Calculated properties

compound & space group & system & theory & remark & result \\
\hline
amorphous In-Ga-Zn-O (In:Ga:Zn = 2:3:1) & - & Zn atom (with a share of the trapped electrons; neighbours O at 2.01, 2.03 and 2.05 Å; nearest metal In at 2.70 Å; 3.5 Å from the defect) at interstitial H (charge -1; as a hydroxyl; nearest metals Ga at 2.3 Å, Ga at 2.4 Å, Ga at 2.5 Å, In at 2.5 Å and In at 2.8 Å) & LAK ΔSCF on r²SCAN geometries & not checked against measurements; a learned potential made the glass; it may ionize in a larger cell; metals trap two of the electrons, and in HSE06 such forms are almost never as stable as charge +1; without the cell's charged background, about 0.2 eV higher per unit of positive charge & Zn 2p core-level binding energy shift relative to the Zn average in the defect-free film -0.71 eV \\
the gas-phase oxidative addition Rh(CH2CHCH2)(CO) + SiH2Cl2 → RhH(CH2CHCH2)(SiHCl2)(CO) & - & - & ωB97X-D3(BJ) & the bond is only partly broken in the product & d(Si–H) of the broken bond in the product 1.88 Å; Si-H Mayer BO (cleaved bond, product) 0.35; Rh-Si distance in the product (new bond) 2.25 Å; Mayer bond order (MBO) of the newly formed Rh–Si bond in the product 0.90; Rh-H distance in the product (new bond) 1.60 Å; Mayer bond order (MBO) of the newly formed Rh–H bond in the product 0.61 \\
Ru$_{2}$Si & No. 62 & ruthenium self-interstitial, forcing a single Si atom off its regular site & r²SCAN + defect scattering theory & not checked against measurements; less reliable, as a host atom has left its site; may depend on the cell's size & average residual resistivity per at.% over crystal directions, dilute limit 112 μΩ cm per at.%; dilute-limit defect resistivity per at.% for current along a 147 μΩ cm per at.%; specific residual resistivity along the b axis (dilute limit) 65.5 μΩ cm per at.%; specific residual resistivity along the c axis (dilute limit) 124 μΩ cm per at.% \\
an adlayer of atomic Br on Mo(321) & - & 1.11 nm² cell & rev-vdW-DF2 & - & work function at an adsorbate density of 5.4 nm⁻² 4.61 eV; average Bader charge per adsorbate at a coverage of 5.4 nm⁻² -0.50 e; work function at an adsorbate density of 6.3 nm⁻² 4.72 eV; average Bader charge per adsorbate at a coverage of 6.3 nm⁻² -0.49 e; work function at an adsorbate density of 7.2 nm⁻² 4.80 eV; average Bader charge per adsorbate at a coverage of 7.2 nm⁻² -0.48 e \\